DFT results

CoSn₂O₅ (#63)
functional: r2SCAN+U
bulk modulus K: 162 GPa